formula, system, theory, remark, "initial mean ICOHP of intact Nb–Nb backbonds, surface Nb later bonded to 1 added Br [eV]", "average back-bond ICOHP to Nb after surface modification (unbroken bonds, surface Nb with 1 added Br) [eV]"
Br/Nb(110) with 1.1 Br atoms nm⁻² adsorbed on the originally clean surface, 0.92 nm² cell, r2SCAN+rVV10, from a provisional projection, -2.13, -2.01